Calculated properties

When orthorhombic CoMo3B3 in Cmcm is calculated with r2SCAN, the ħω_p (intraband, unscreened) is 3.20 eV, the lowest unscreened intraband plasma energy over electric-field directions is 2.77 eV, the negative of the ratio of the real to the imaginary part of the permittivity at 633 nm is 0.09, the αs (opaque sample) is 38 %, the daylight transmittance of a 10 nm film is 18 % and the spectral extent of optical hyperbolicity is 0.00 eV.
We ran r2SCAN on monoclinic Au2Pd3Mg4 in C2/m and found that its ħω_p (intraband, unscreened) is 6.48 eV, its lowest unscreened intraband plasma energy over electric-field directions is 6.31 eV, its negative of the ratio of the real to the imaginary part of the permittivity at 633 nm is 1.3, its αs (opaque sample) is 26 %, its daylight transmittance of a 10 nm film is 41 % and its spectral extent of optical hyperbolicity is 0.00 eV.